DFT results

We ran r2SCAN on a Ga atom (with a share of the trapped electrons; neighbours O at 1.88, 1.90, 2.05 and 2.16 Å; nearest metal Zn at 2.91 Å; 1.86 Å from the defect) at an O vacancy (charge 0; the missing O was bonded to 1 In, 1 Ga and 1 Zn; nearest metals Zn at 1.6 Å, Ga at 1.9 Å, In at 1.9 Å, Ga at 2.6 Å and Ga at 3.0 Å) in InGaZnO₄ in the amorphous phase (remark: not checked against measurements; a learned potential made the glass; with the core hole its sign may differ) and found that its initial-state ΔBE(Ga 1s) vs. the Ga mean in the defect-free film is 0.14 eV and its Ga 1s binding energy shift without final-state effects, relative to the same atom in the absence of the defect is 0.14 eV.
We ran r2SCAN on a Ga atom (neighbours O at 1.86, 1.88 and 1.90 Å; H at 1.56 Å; nearest metal Ga at 2.90 Å; 1.56 Å from the defect) at an O vacancy holding two H (charge 0; as two H on metals; the missing O was bonded to 3 Ga; nearest metals Ga at 1.7 Å, Ga at 1.9 Å, Ga at 2.1 Å, Ga at 2.9 Å and Ga at 3.2 Å) in amorphous Ga2O3 (remark: not checked against measurements; a learned potential made the glass; with the core hole its sign may differ) and found that its initial-state ΔBE(Ga 1s) vs. the Ga mean in the defect-free film is 0.64 eV and its Ga 1s binding energy shift without final-state effects, relative to the same atom in the absence of the defect is -0.02 eV.